Calculated properties

PET-OMAD-S (machine-learned potential) gives neutral antisite Cu on the Pd sublattice (Cu_Pd) (8-fold site) in Pd3AgCu2 (No. 123) (relative to the pure elements, supercell of 24 atoms) a formation energy of 0.03 eV.
DFT-r2SCAN gives neutral antisite Mo on the Ti sublattice (Mo_Ti) (site 2 of 2) in Ti2MoAl5 (No. 123) (relative to the pure elements, supercell of 32 atoms) a formation energy of 0.42 eV.
OFR2 gives a neutral Rh-on-Sb antisite in RhGaSb (F-43m) (24-atom cell, from the pure elements) (remark: doubtful: it includes the strain energy of another functional's geometry) a formation energy of 1.17 eV.
r²SCAN-L gives a neutral Sn-on-Pd antisite in Sr5Pd2Sn (Fmmm) (32-atom cell, from the pure elements) (remark: doubtful: it includes the strain energy of another functional's geometry) a formation energy of -0.25 eV.
DFT-r2SCAN gives a neutral In-site vacancy (V_In) (site 1 of 3) in Y2Sc2In3N7 (No. 160) (relative to the pure elements, supercell of 42 atoms) a formation energy of 5.81 eV.
DFT-r2SCAN gives a neutral vanadium-site vacancy (v_V) (next to 4 Mo, 4 Rh and 6 V) in V3Mo2Rh (No. 123) (relative to the pure elements, supercell of 24 atoms) a formation energy of 2.41 eV.
DFT-PBEsol gives a neutral Cu-site vacancy (V_Cu) in Mo3Ir2Cu3 (No. 155) (relative to the pure elements, supercell of 32 atoms) a formation energy of 0.99 eV.
DFT (LDA) predicts that neutral antisite Se on the S sublattice (Se_S) in NbMoSSe3 (No. 25) (relative to the pure elements, supercell of 24 atoms) (remark: doubtful: it includes the strain energy of another functional's geometry) has a formation energy of 0.67 eV.
DFT-PBEsol gives a neutral Ba-site vacancy (V_Ba) in Ba2H3I (No. 164) (relative to the pure elements, supercell of 24 atoms) a formation energy of 3.44 eV.
DFT-HSE06 gives a neutral Ge-site vacancy (V_Ge) in Sr5Ge2Sb (No. 69) (relative to the pure elements, supercell of 32 atoms) (remark: doubtful: it includes the strain energy of another functional's geometry) a formation energy of 2.50 eV.
DFT (LDA) gives a neutral Pd vacancy in CoPdSi (P4/nmm) (24-atom cell, from the pure elements) (remark: doubtful: it includes the strain energy of another functional's geometry) a formation energy of 2.34 eV.
SevenNet-0 (machine-learned potential) predicts that a neutral Cu interstitial defect (Cu_i) in AuSb2F12 (No. 2) (relative to the pure elements, supercell of 30 atoms) (remark: doubtful: it includes the strain energy of another functional's geometry) has a formation energy of -0.12 eV.